[r2SCAN+rVV10] perovskite KTaO3, (110) film at -2% biaxial strain, space group Cmmm, pseudocubic axes a ≤ b (remark: not checked against measurements): lattice parameter along the a axis = 3.970 Å, lattice constant b = 3.970 Å, unit-cell dimension c = 3.902 Å, V/f.u. = 61.46 Å3, average bond angle at the anions bridging octahedra = 180.0 °, maximum deviation from 90° of the angles between lattice vectors = 1.9 °
[LDA] AlN, layered hexagonal, buckling suppressed by constraint, Y dopant on 33.3% of cation sites, lattice-matched in plane to wurtzite (0001), biaxially strained by -2%, one SQS supercell (Al32Y16N48) (remark: not checked against measurements): cell parameter a = 3.258 Å, cell length c = 5.005 Å
[PBEsol] rock-salt MgO with 2 Sc for Mg and 1 Mg vacancy in 16 formula units, lowest arrangement found, stress-free, space group Fmm2, pseudocubic axes a ≤ b ≤ c (remark: not checked against measurements): lattice parameter along the a axis = 4.233 Å, lattice constant b = 4.233 Å, unit-cell dimension c = 4.265 Å, V/f.u. = 19.11 Å3
[r2SCAN+rVV10] sphalerite-type AlN with P on 2.08% of the anion positions, no applied stress or strain, modeled with an Al48PN47 cell (remark: not checked against measurements): cell parameter a = 4.388 Å
[r2SCAN+rVV10] h-BN-like Al0.75Sc0.25N with 6.25% Zr and 2.08% compensating vacancies on the cation sublattice, constrained to be planar, lattice-matched in plane to wurtzite (0001), biaxially strained by +2%, one SQS supercell (Al32Sc12Zr3N48) (remark: not checked against measurements): cell parameter a = 3.341 Å, cell length c = 4.411 Å
[r2SCAN+rVV10] rock salt Al0.67Sc0.33N with P on 4.17% of the anion sites, fully relaxed, single Al32Sc16P2N46 SQS (remark: not checked against measurements): cell parameter a = 4.265 Å
[PBEsol] planar-constrained hexagonal h-ZnO with 4.17% of the cations replaced by Li and 4.17% by Y, fully relaxed, single Zn44Li2Y2O48 SQS (remark: not checked against measurements): cell parameter a = 3.428 Å, cell length c = 4.505 Å
[PBEsol] Ruddlesden–Popper (RP) compound Sr5Sn4O13, unstressed polar Cmc2₁ phase, ideal Ruddlesden-Popper axes with a ≤ b: lattice parameter along the a axis = 4.054 Å, lattice constant b = 4.054 Å, unit-cell dimension c = 36.758 Å, V/f.u. = 302.05 Å3
[LDA] Ruddlesden–Popper (RP) compound Sr5Ti4O13, (001) film clamped to the lattice of LaNiO3, space group Ccce, the ideal Ruddlesden-Popper cell's axes a ≤ b (remark: not checked against measurements): lattice parameter along the a axis = 3.759 Å, lattice constant b = 3.759 Å, unit-cell dimension c = 36.226 Å, V/f.u. = 255.90 Å3, average bond angle at the anions bridging octahedra = 168.6 °
[LDA] wurtzite GaN with Ca on 8.33% of the cation sites and Nb on 4.17% of the cation sites, stress-free, one quasi-random Ga42Ca4Nb2N48 cell (remark: not checked against measurements): cell parameter a = 3.213 Å, cell length c = 5.183 Å
[r2SCAN] planar-constrained hexagonal h-AlN with 8.33% of the cations replaced by Ca and 8.33% by Ti, lattice-matched in plane to wurtzite (0001), biaxially strained by -1%, one SQS supercell (Al40Ca4Ti4N48) (remark: not checked against measurements): cell parameter a = 3.152 Å, cell length c = 4.548 Å
[PBEsol] NaCl-type AlN with 12.5% Mg and 4.17% W substitution on the cation sublattice, fully relaxed, single Al40Mg6W2N48 SQS (remark: not checked against measurements): cell parameter a = 4.098 Å